DFT results

Within DFT-r2SCAN, F at the Σ5 symmetric tilt grain boundary on the (310) plane with [001] tilt axis in fcc Ir (solute in its most stable interstitial site, area per solute 0.94 nm²) (remark: this method missed its lab check) is found to have a segregation energy relative to a substitutional site in bulk Ir (negative = favorable segregation) of -0.74 eV.